First-principles data

1. MoReS4 (space group Cm), two-dimensional structure, 3-layer-thick film: DFT-LDA work function Φ 4.71 eV
2. (10-11) CdAl4 surface (space group R-3m), d_slab = 7.5 Å: DFT (PBEsol) work function Φ 4.16 eV
3. PtCu5 (space group P-3m1), (10-10) surface, 9.1 Å film: r2SCAN meta-GGA work function Φ 4.70 eV
4. (11-20) Ni4InSb surface (space group P-6m2), d_slab = 6.4 Å: DFT-LDA work function Φ 4.80 eV